Calculations on Au3Bi5Sb [P31m, no. 157] with r²SCAN+rVV10 yield a states at the Fermi level of 0.47 per eV per atom. Calculations on CaMgTl2 [Fm-3m, no. 225] with r²SCAN yield a colour CIELAB (L*) of 93, a colour CIELAB (a*) of -6, a colour CIELAB (b*) of 29 and a colour CIELAB (C*) of 30.